Simulation summary

[DD-r2SCAN] InGaZnO₄ (indium gallium zinc oxide) (P2/m, no. 10), vacancy–vacancy defect pair (Va_{O}–Va_{Zn}), cation-ordered model, O sublattice site surrounded by 2 Ga + 2 Zn at 1.99 Å on average, spin moment 0 μB at charge +2 and 1 μB at charge +1, higher-energy local minimum at charge +2 (remark: may be a broken-symmetry spin state; one charge is never the lowest (negative U)): transition level above valence band (+2/+1) = 1.01 eV, transition level below conduction band (+2/+1) = 3.07 eV
[ωB97M-V/SMD//B3LYP-D4] Si nitride Si-N bond cleavage by H₂F₃⁻ (Si(NH₂)₃-N(SiH₃)₂ cluster, aqueous phase), 3 additional explicit water molecules, 1 M etchant, associative mechanism (remark: this method missed its lab check; probably overstates the barrier, as another protonated group would leave first; ωB97M-V's Si-N barriers are far below those from measured etch rates): gas-phase electronic part of the Gibbs energy barrier at 25 °C = 137.5 kJ/mol, continuum solvation part of the Gibbs energy barrier at 25 °C = -30.3 kJ/mol, zero-point part of the Gibbs energy barrier at 25 °C = -18.1 kJ/mol, thermal enthalpy part of the Gibbs energy barrier at 25 °C = 5.2 kJ/mol, entropic (-TΔS) part of the Gibbs energy barrier at 25 °C = -15.0 kJ/mol
[PBEsol ΔSCF on r2SCAN geometries] wurtzite ZnO (P6₃mc, no. 186), substitutional vanadium on the Zn site, charge +3, atom: O with 1 V at 1.74 Å and 3 Zn at 2.19 Å, 1.7 Å from the defect (remark: such values missed their lab check; less sure, as charge may have moved towards the hole): core-level O 1s binding-energy shift (relative to the perfect crystal) = 2.23 eV
[optB88-vdW//r2SCAN+rVV10] amorphous HfO2 with 6.7 OH per nm², reaction O-H* + Ru(tmm)(CO)3 → O-Ru(CO)3(tmm·H)* (Ru(tmm)(CO)3 = tricarbonyl(trimethylenemethane)ruthenium) at a full inhibitor layer of aniline (bound by aniline + OH* → C6H6N* + H2O; 4.2 per nm²), less one molecule per cell,, 1.19 nm² cell (remark: not checked against measurements; one patch of a glass that a learned potential made): transition-state energy (relative to the separated reactants) = 2.32 eV, activation barrier (from the adsorbed state) = 3.02 eV, shift of the transition-state energy by the inhibitor (inhibited less uninhibited surface, each at its best site) = 2.06 eV, reaction energy (from the separated reactants to the adsorbed products) = 1.02 eV